Computed values

dissociative electron attachment to gas-phase InF2Cl yielding InF2⁻ + Cl; PBE0-D3(BJ)//ωB97X-D3(BJ) (remark: not checked against measurements); thermodynamic threshold energy at 0 K 0.46 eV